First-principles data

Calculations on the (001) La₅SbTe₄ surface [#139] with r2SCAN+rVV10 yield a work function of 2.75 eV. Calculations on the (105) Ba₂MnZn₂As₂O₂ surface [#139] with r2SCAN yield a surface energy of 0.60 J/m2. Calculations on Sc4P3S [Cmmm] with r2SCAN+rVV10, for the best-conducting or the mean polarisation (remark: above a zero of ε1 at 1.06 eV that is too damped to count) yield an energy of the lowest plasmon for the best-conducting or the mean polarisation of 18.23 eV. With Boltzmann equation in r2SCAN, with Sb's mass set to 74.9, we obtain for Ca₃SbBO₃ [#194] (temperature: 300, mass of: Sb, mass: 74.9) a share of the lattice thermal conductivity that is tunnelling between modes at 300 K by the Boltzmann equation in r2SCAN, with one element's mass changed of 10.17 %, a share of the heat-carrying phonons' scattering that is by four-phonon collisions at 300 K by the Boltzmann equation in r2SCAN, with one element's mass changed of 16.2 %, a free path beyond which half of the heat is carried at 300 K by the Boltzmann equation in r2SCAN, with one element's mass changed of 17.5 nm, a lattice thermal conductivity along a at 300 K by the Boltzmann equation in r2SCAN, with one element's mass changed of 2.62 W/(m K), a lattice thermal conductivity along b at 300 K by the Boltzmann equation in r2SCAN, with one element's mass changed of 2.62 W/(m K) and a lattice thermal conductivity along c at 300 K by the Boltzmann equation in r2SCAN, with one element's mass changed of 2.91 W/(m K). With HSE06, we obtain for In5SnSb3Te [P1] (remark: k-mesh untested) a lattice thermal conductivity along a at 300 K by the Boltzmann equation in HSE06 of 5.91 W/(m K), a lattice thermal conductivity along b at 300 K by the Boltzmann equation in HSE06 of 5.97 W/(m K), a lattice thermal conductivity along c at 300 K by the Boltzmann equation in HSE06 of 5.91 W/(m K), a mean lattice thermal conductivity with one isotope of each element at 300 K by the Boltzmann equation in HSE06 of 5.97 W/(m K) and a lattice thermal conductivity in its best direction at 300 K by the Boltzmann equation in HSE06 of 6.02 W/(m K). Calculations on the (101) Ga₄GeAs₂Te surface [#121] with r2SCAN+rVV10 yield a surface energy of 0.87 J/m2. Calculations on SrLa₅In₆ [#71] with r2SCAN yield a density of 6.51 g/cm³, an energy above competing phases of 27 meV/atom, a cohesive energy of 3.60 eV/atom and a states at Fermi level of 0.59 per eV per atom. Calculations on TiNbSbO₆ [#9] with r2SCAN yield a volume of 12.4 Å³/atom. With r2SCAN+U+rVV10, we obtain for ZrSiO3 [R-3] a lattice thermal conductivity in its best direction at 300 K by the Boltzmann equation in r2SCAN+U of 8.63 W/(m K). With r2SCAN, we obtain for MgAl₂ [#227] a computed band gap of 0.00 eV. Calculations on Ho₃N₂Se [#164] with r2SCAN yield a density of 9.83 g/cm³, an energy above competing phases of 20 meV/atom and a states at Fermi level of 0.17 per eV per atom. With r2SCAN, we obtain for La₄O₄Se₂S [#38] a magnetic moment of 0.00 μB/atom. With r2SCAN, we obtain for the (211) surface of Fe4Ni5 [I4/mmm] a surface energy of 2.48 J/m2. With r2SCAN+rVV10, we obtain for Sr₂TaNb₄O₉ [#123] a formation energy of -2.87 eV/atom. With r2SCAN+U, with HSE06's ε∞, we obtain for CuV₂O₆ [#2] a highest vibration at Γ, with the longitudinal shift of 1018 cm⁻¹ and a static birefringence of 1.286. Calculations on RhHgTl3 [C2/m] with linear response in PBEsol yield an electron-phonon coupling λ of 0.66. With Boltzmann equation in PET-OMat, on a structure that the potential relaxed and DFT didn't, we obtain for CuCrO4 [P-1] (temperature: 300) a mean width of the phonons, as a share of their frequency, at 300 K by the Boltzmann equation in a learned potential of 4.07 %, a share of the lattice thermal conductivity that is tunnelling between modes at 300 K by the Boltzmann equation in a learned potential of 10.74 %, a share of the heat-carrying phonons' scattering that is by four-phonon collisions at 300 K by the Boltzmann equation in a learned potential of 20.7 % and a free path beyond which half of the heat is carried at 300 K by the Boltzmann equation in a learned potential of 16.8 nm. Calculations on LiSc₄GeTe₄ [#87] with r2SCAN+rVV10 yield a shear modulus of 36 GPa and a Young's modulus of 88 GPa. Calculations on Sc₄NiIr₂ [#166] with r2SCAN yield a bulk modulus of 126 GPa. With r2SCAN, we obtain for CaPtTeO6 [P312] a volume of 13.1 Å³/atom. With r2SCAN+rVV10, we obtain for Ag₂Sn₂Te₃ [#14] a magnetic moment of 0.00 μB/atom. Calculations on alpha-Al2O3 [R-3c] with G0W0 from r2SCAN yield a computed excess of the least direct gap over the band gap by G0W0, before the exciton of 0.00 eV. Calculations on the (010) surface of Cu11V6O26 [P-1] with r2SCAN+U (remark: may be polar) yield a surface energy of 0.82 J/m2. With a model fitted to full electron-phonon transport (PBEsol, on bands fitted to HSE06's, with spin-orbit coupling), we obtain for Rb₃Ag₃P₂ [#166] a best power factor with holes, as a mean over directions, by a model fitted to full matrix elements of 6.9 μW/(cm K²). Calculations on hexagonal ZnIn₂S₄ [#164] with r2SCAN+rVV10 yield a magnetic moment of 0.00 μB/atom. With r2SCAN+rVV10, we obtain for YPoSe [Cmcm] a formation energy of -1.52 eV/atom. With r2SCAN, we obtain for CrTiVSe₄ [#8] (remark: without scattering by spins) a lattice thermal conductivity along a at 300 K by the Boltzmann equation in r2SCAN of 5.08 W/(m K), a lattice thermal conductivity along b at 300 K by the Boltzmann equation in r2SCAN of 7.08 W/(m K), a lattice thermal conductivity along c at 300 K by the Boltzmann equation in r2SCAN of 5.66 W/(m K), a mean lattice thermal conductivity with one isotope of each element at 300 K by the Boltzmann equation in r2SCAN of 6.18 W/(m K) and a lattice thermal conductivity in its best direction at 300 K by the Boltzmann equation in r2SCAN of 7.08 W/(m K). Calculations on Bi₃GaSe₆ [#160] with r2SCAN+rVV10 yield a magnetic moment of 0.00 μB/atom. With r2SCAN+rVV10, we obtain for SrRh2Sb2 [P4/nmm] (remark: the magnetic order is undecided) a largest atomic moment of 0.31 μB, a magnetisation of 0.00 T, a size of the spin polarisation at Fermi level of 0.00 % and a lead of parallel spins over the best other order of -1 meV per magnetic atom. With r2SCAN, for the best-conducting or the mean polarisation, we obtain for Sc₃S₄ [#160] (remark: above a zero of ε1 at 1.08 eV that is too damped to count) an energy of the lowest plasmon for the best-conducting or the mean polarisation of 7.91 eV. Calculations on the (110) Ru₃Si₇ surface [#229] with r2SCAN yield a surface energy of 1.51 J/m2. Calculations on Li₂ZnF₄ [#12] with Boltzmann equation in the hybrid HSE06 yield a share of the lattice thermal conductivity that is tunnelling between modes at 300 K by the Boltzmann equation in HSE06 of 9.20 %, a ratio of the best direction's lattice thermal conductivity to the worst's at 300 K by the Boltzmann equation in HSE06 of 1.74, a lattice thermal conductivity in its worst direction at 300 K by the Boltzmann equation in HSE06 of 3.63 W/(m K), a mean width of the phonons, as a share of their frequency, at 300 K by the Boltzmann equation in HSE06 of 5.19 % and a mean lattice thermal conductivity in HSE06 at 300 K of 4.9 W/(m K).